compound & symmetry & system & functional & remark & result \\
\hline
Si(100)-(2×1), with one H on each dimer atom & - & gain peak (mostly the O-C stretch of CH3 bonded to O) in the infrared difference spectrum (after less before, reacting groups only, field normal to the surface, 20 cm-1 line width) of the step Si-H* + Si(nPr)(OMe)3 → Si-Si(nPr)(OMe)2* + MeOH, 1.2 nm² cell & r²SCAN+rVV10 & the product may have lower forms & harmonic frequency 1077 cm⁻¹ \\
a-Si3N4 with 4.3 NH2/nm² and 4.3 NH/nm² & - & reaction WF6 → WF5* + F* at a full inhibitor layer of acetylacetone (enol) (bound by Hacac + NH2* → C5H7O2* + NH3; 3.4 per nm²), 1.16 nm² surface unit cell & rev-vdW-DF2//r²SCAN+rVV10 & not checked against measurements; from a constrained structure, not a true saddle; its edge-sharing tetrahedra may be unusually reactive; one patch of a glass that a learned potential made; the slab has a lower form & ΔETS (vs. separated reactants) 1.40 eV; transition-state energy difference between the inhibited and uninhibited surfaces (inhibited − uninhibited, each at its best site) 1.72 eV \\
β-Ga2O3 & C2/m & Li on Ga's site, tetrahedral Ga site, charge -2, no free-carrier scattering, 1e20 defects/cm³, averaged over directions & PBEsol (partly with r²SCAN force constants) + T-matrix and Boltzmann transport & the same calculation in r2SCAN missed its lab check on dopants that give free carriers; the defect's scattering is probably a little low; the change in the bonds probably reaches beyond the atoms calculated & κph at room temperature for a 20 nm phonon-boundary scattering length 5.18 W/m·K; κph at room temperature for a 100 nm phonon-boundary scattering length 8.26 W/m·K; κph at room temperature for a 1000 nm phonon-boundary scattering length 12.4 W/m·K \\
GaN(10-10) with NH2 and H coadsorbed on all surface Ga and N sites, respectively (one per site) & - & reaction N-GaMe2* + NH2 → N-GaMe(CH2)* + NH3 (hydrogen abstraction by a radical; following N-H* + GaMe3 → N-GaMe2* + CH4; the grafted Ga is bonded to one N and one NH2 of the surface), 0.99 nm² surface cell & RPBE//r²SCAN+rVV10 & not checked against measurements & intrinsic activation energy (adsorbed state to transition state) 0.18 eV; transition state energy ETS referenced to the non-interacting reactants 0.16 eV; reverse barrier height measured from the adsorbed product state 0.61 eV; overall Ea (max. rise from any state to a later state, incl. desorption) 0.18 eV \\
Ni(111) with adsorbed BHCl & - & - & rev-vdW-DF2 & - & net adsorbate charge (Bader partitioning of the electron density) -0.11 e; change in work function due to adsorption of one adsorbate per 0.85 nm² 0.04 eV; highest adsorbate normal-mode frequency (harmonic approximation) 1767 cm⁻¹ \\
gas-phase dissociation AlMe2(SH) → AlMe(SH) + CH3 & - & - & CCSD(T)//ωB97X-D3(BJ) & not checked against measurements & 0 K bond dissociation energy 3.52 eV \\
amorphous indium zinc oxide with an atomic In:Zn ratio of 1:1 & - & Zn atom (bonded to 3 O; to 4 O without the defect; 3.11 Å from the defect) at interstitial H (charge -1; as a hydroxyl; nearest metals In at 2.6 Å, In at 2.7 Å, In at 2.7 Å, Zn at 2.9 Å and Zn at 3.1 Å) & LAK on r²SCAN geometries & such values missed their lab check; a learned potential made the glass; metals trap two of the electrons, and in HSE06 such forms are almost never as stable as charge +1; includes a lasting rearrangement of the glass & ⁶⁷Zn quadrupole coupling C_Q (eQV_zz/h) 20.7 MHz \\
the reaction Si3H8* → SiH3SiH2SiH2* + H* on Si-terminated hexagonal MoSi2(10-11) & - & - & harmonic transition-state theory on RPBE//rev-vdW-DF2 & a bond is so stretched that an adsorbate may be little more than its pieces; the saddle has no imaginary mode on a rigid slab; the saddle is mainly another motion than the bond's breaking & log10 of the reverse rate coefficient in s⁻¹ per surface site at 300 °C, for unit coverages of the reacting species 3.5 \\
gas-phase reaction TeFCl → TeCl + F & - & - & PBE0-D3(BJ) & spin-orbit coupling is treated only roughly & bond dissociation energy at 298 K (as an enthalpy) 334.3 kJ/mol; ΔS of reaction at T = 298 K and p = 1 bar 113 J/(mol K) \\
AlClF2* → AlClF* + F* on Al/Ni-terminated NiAl(110) & - & - & rev-vdW-DF2 & this method puts whole depositions too far uphill & energy change of the surface reaction, each species adsorbed on its own 0.68 eV \\
zinc-blende GaP & F-43m & Ge on Ga's site next to a vacancy of Ga, in the lowest form on its migration path & HSE06 & not checked against measurements & algebraically smallest eigenvalue of Pij, the elastic dipole tensor, in the -2 charge state with EF at the valence-band edge (positive if the crystal expands) -7.8 eV; elastic dipole P_mid (intermediate eigenvalue, positive for outward expansion of the crystal), charge -2, EF = VBM -7.5 eV; maximum eigenvalue of the elastic dipole tensor Pij for q = -2 and EF = E_VBM (positive = expansive) -6.9 eV \\
gas-phase dissociative ionization e⁻ + ZnEt2 → ZnEt + C2H5⁺ + 2 e⁻ & - & - & CCSD(T)//ωB97X-D3(BJ) & not checked against measurements & thermodynamic energy threshold E_thr at 0 K 11.01 eV \\
monoclinic HfO2(-111) hydroxylated to 2.3 bridged and 2.3 terminal OH groups/nm² & - & Cl atom (bonded to B, and to Hf of the surface; one of 2 alike) of intact adsorbed BCl3, at a coverage of 0.76/nm² & r²SCAN ΔSCF on r²SCAN+rVV10 geometries & not checked against measurements; a bond of the surface opens & chemical shift ΔEb of the chlorine 2p3/2 binding energy relative to chlorine bonded to boron in BCl3 vapour -2.74 eV; initial-state component of the Cl 2p3/2 binding energy shift with respect to Cl bound to B in gaseous BCl3 -1.16 eV; Cl 2p3/2 BE shift due to final-state effects, referenced to Cl bound to B in BCl3 vapor -1.58 eV \\
Si2H6 adsorbate on a clean amorphous InGaZnO4 substrate & - & coverage 0.86 × 10¹⁴ cm⁻², molecular state & r²SCAN+rVV10 & one small patch, and a learned potential made the glass; at best metastable, as a reacted form is lower in r2SCAN+rVV10 & E_def,surf 0.05 eV; E_def(adsorbate) 0.08 eV; interaction energy between the deformed adsorbate and the deformed surface -1.08 eV; E_ads,nl (nonlocal dispersion part of the adsorption energy) -0.36 eV \\
nitrogen incorporated in place of oxygen in an amorphous oxide of In, Ga and Zn in the atomic ratio 5:1:6 & - & O site with d(O–Zn) = 2.02, 2.24 Å and d(O–In) = 2.14, 2.36 Å in the defect-free cell, εF at CBM, μ = ½E(N2) and ½E(O2) & r²SCAN & a learned potential made the glass; not checked against measurements, and a related check on crystals missed; a single hole may be bound too weakly; one site in one model & formation energy at charge 0 4.58 eV \\
gallium arsenide (GaAs) & - & Be-for-Ga substitution (Be_Ga), q = -1, without phonon-carrier scattering & PBEsol (partly with r²SCAN force constants) + T-matrix and Boltzmann transport & the same calculation in r2SCAN missed its lab check on dopants that give free carriers; the defect's scattering is probably a little low & lattice thermal conductivity at room temperature for a defect concentration of 1 × 10¹⁷ cm⁻³ 35.9 W/m·K; phononic thermal conductivity at room temperature with 1 × 10¹⁸ defects per cubic centimeter 35.8 W/m·K; lattice thermal conductivity at room temperature for a defect concentration of 1 × 10¹⁹ cm⁻³ 34.8 W/m·K; κph (T = 300 K, N_def = 1 × 10²⁰ cm⁻³) 29.0 W/m·K; lattice thermal conductivity at room temperature for a defect concentration of 1 × 10²¹ cm⁻³ 15.6 W/m·K \\
F on O's site in amorphous In-Zn oxide (In:Zn = 1:2) & - & mean over sites, Fermi level at the conduction band minimum, against ½F2 and ½O2 & HSE06 & a learned potential made the glass; not checked against measurements; the sites that gave a value needn't be typical; some sites trap no further electrons; some of its traps are shallow in r2SCAN, and may ionise in a larger cell & formation energy at charge -1 0.66 eV \\
HfO2 (polar orthorhombic Pca2₁) doped with Al on 6.25% of the cation sublattice and charge-balanced by vacancies on 1.56% of O sites & - & (001) layer biaxially strained by +2%, one Hf30Al2O63 quasirandom cell, no configurational averaging & r²SCAN+rVV10 & - & ρ 9.849 g/cm³; effective phonon frequency of the polar modes 276 cm⁻¹ \\
fluorine-terminated bixbyite-type In2O3(111) with a F surface density of 3.4 nm⁻² & - & reaction In(CH3)2* + F* + CH4(g) → In(CH3)3* + HF(g) at a top In atom (originally bonded to 3 O and 3 F), surface unit cell of 1.78 nm² & r²SCAN+rVV10 & not checked against measurements; a state may be metastable & reaction energy of the ligand's uptake 2.39 eV \\
Mo2N & I41/amd & Ti on Mo's site & r²SCAN & - & q_Bader(Ti) 1.45 e; local magnetic moment on Ti 0.0 μB; Ω_rel 0.3 Å3; d_min(Ti-N) 2.01 Å \\
hydrolytic Si–N scission by the acid H3O⁺(aq) in a Si(NH2)2F-NHSiH3 cluster representing silicon nitride & - & 3 additional explicit water molecules, 1 M etchant, associative mechanism & ωB97M-V/SMD//B3LYP-D4 & this method missed its lab check & ΔG(separated reactants → reactant complex) at 25 °C -2.4 kJ/mol; ΔG‡(TS1) vs. separated reactants (Si–O formation, 25 °C) 12.1 kJ/mol; ΔG for forming the first intermediate, an adduct, from the separate reactants at 25 °C -10.6 kJ/mol; Gibbs free energy change from the isolated reactants to the second transition state (hydrogen transfer) at 25 °C -9.0 kJ/mol; Gibbs free energy of the second intermediate (adduct) relative to the separated reactants at 25 °C -14.9 kJ/mol; relative free energy ΔG of the adduct INT3 at 25 °C with the separated reactants as reference -62.4 kJ/mol \\
solid compound Al(C2H7N)H3 (C2H7N denotes the species with SMILES CNC) & - & molecular solid, P21/c, 4 f.u. per primitive cell & r²SCAN+rVV10//rev-vdW-DF2 & the same calculation in rev-vdW-DF2 missed its lab check on differences between like compounds & static sublimation energy without vibrational contributions 93.6 kJ/mol; enthalpy change on sublimation at 298 K 87.7 kJ/mol \\
Sc–As pair (neutral atoms, isolated) & - & lowest-lying state found, measured from the free-atom dissociation limit & scalar-relativistic Hartree-Fock & not checked against measurements & E_int at R = 1.2 Å 51.06 eV; E_int at R = 1.3 Å 34.62 eV; E_int at R = 1.4 Å 23.32 eV; E_int at R = 1.5 Å 15.80 eV; E_int at R = 1.6 Å 10.71 eV; E_int at R = 1.8 Å 4.795 eV \\
amorphous In-Ga-Zn oxide (In:Ga:Zn = 2:2:1) & - & O atom (bonded to 3 In and 1 Ga; 3.63 Å from the defect) at interstitial H (charge -1; as a hydroxyl; nearest metals Zn at 2.5 Å, In at 2.7 Å, In at 2.8 Å, Ga at 2.9 Å and Zn at 2.9 Å) & r²SCAN & such values missed their lab check; a learned potential made the glass; it may ionize in a larger cell; metals trap two of the electrons, and in HSE06 such forms are almost never as stable as charge +1; includes a lasting rearrangement of the glass & NQCC C_Q for ¹⁷O -2.87 MHz; electric field gradient asymmetry parameter 0.70 \\